Simulation summary

formula & symmetry & theory & remark & energy of mixing ΔE_mix (reference states: Bi4P3Se and Sb4P3Se, both in space group Pm) [meV atom⁻¹] \\
\hline
Bi3Sb5P6Se2 & No. 8 & LDA & doubtful: it includes the strain energy of another functional's geometry & 0.223 \\